* monoclinic Hf1 S1 Se2 Ta1 Te1 (C2/m): HSE06+D3(BJ) (remark: doubtful: it includes the strain energy of another functional's geometry) formation energy -1.10 eV/atom
* monoclinic As2 Ga1 In5 P4 (Cm): HSE06 formation energy -0.35 eV/atom
* rhombohedral C7 Nb2 Ta5 (R3̄m): HSE06 formation energy -0.73 eV/atom
* monoclinic Al2 Fe1 Li1 O6 (C2/m): r2SCAN (remark: not the ground state) formation energy -2.36 eV/atom
* monoclinic Ga1 In1 N4 Sn1 Zn1 (Pm): WC (remark: doubtful: it includes the strain energy of another functional's geometry) formation energy -0.09 eV/atom
* tetragonal Ag1 Ga1 Hg2 Se4 (I4̄2m): PET-OMat-S (machine-learned potential) formation energy -0.32 eV/atom
* Sr2HfZrO6 (I4/m): WC (remark: doubtful: it includes the strain energy of another functional's geometry) formation energy -3.40 eV/atom
* tetragonal Fe1 Pd1 Pt4 (P4/mmm): PBEsol formation energy -0.11 eV/atom
* SiTeI (C2/m): HSE06+D3(BJ) formation energy -0.35 eV/atom
* cubic Pt1 Zn2 Zr1 (F4̄3m): r2SCAN formation energy -0.66 eV/atom
* trigonal Ca2 I6 Pb1 (P3̄1m): r2SCAN+D3(BJ) formation energy -1.74 eV/atom
* monoclinic Nb3 Ni5 Sb5 (C2): SevenNet-l3i5 (machine-learned potential) formation energy -0.23 eV/atom
* 413 MAX phase Ti₄AlN₃: SCAN formation energy -1.67 eV/atom
* W2S3Te (C2/m): PET-OMAD-S+D3(BJ) (machine-learned potential) formation energy -0.76 eV/atom
* monoclinic Ge3 S1 Se1 Sn1 Te2 (Pm): PBEsol formation energy -0.20 eV/atom
* CsRbPdSe2 (Imm2): PET-OMAD-S (machine-learned potential) formation energy -0.89 eV/atom
* hexagonal Fe1 Ge1 Ta1 (P6₃mc): PET-OMat-S (machine-learned potential) formation energy -0.24 eV/atom
* Sr6Rh2Ag (P-31m): PET-OMat-S (machine-learned potential) formation energy -0.17 eV/atom
* monoclinic ordered PtSe₁.₈Te₀.₂ (Cm), nanosheet, 1-layer: rVV10 formation energy -0.21 eV/atom
* YZr2N3 (P-3m1): PET-MAD-S 1.6 (machine-learned potential) formation energy -2.00 eV/atom
* tetragonal Al1 F5 H1 Lu1 (I4mm): PBEsol+D3(BJ) formation energy -3.32 eV/atom
* LaPd4Sn2 (P42/mnm): MS0 (remark: doubtful: it includes the strain energy of another functional's geometry) formation energy -0.75 eV/atom
* tetragonal Ca3 Pd4 Zr1 (P4/mmm): MACE-MPA-0 (machine-learned potential) formation energy -0.68 eV/atom
* tetragonal Al5 Ni1 Ru4 (P4/mmm): LDA (remark: doubtful: it includes the strain energy of another functional's geometry) formation energy -0.67 eV/atom
* orthorhombic Cu1 Ga1 Sr1 Zn2 (Imm2): r2SCAN+D3(BJ)-ATM formation energy -0.26 eV/atom
* PdPb4 (Ccce): PET-OMAD-S (machine-learned potential) formation energy -0.13 eV/atom
* gamma2-Mn5Al8 (R3m): HSE06 (remark: doubtful: it includes the strain energy of another functional's geometry) formation energy 0.02 eV/atom; vs measured: formation enthalpy = -40.8 kcal/mol (298 K)
* orthorhombic Al6 Au2 Pd1 (Immm): PET-OMat-S (machine-learned potential) formation energy -0.51 eV/atom
* trigonal Cd1 Mg2 Se4 Zn1 (P3m1): mBEEF (remark: doubtful: it includes the strain energy of another functional's geometry) formation energy -1.05 eV/atom
* NbFe2In (Fm-3m): PBEsol formation energy -0.04 eV/atom
* hexagonal Ga2 Pt1 Rh1 Ti2 (P6̄m2): PBEsol formation energy -0.81 eV/atom
* trigonal Al8 La1 Mg3 (P3m1): r2SCAN+SOC formation energy -0.15 eV/atom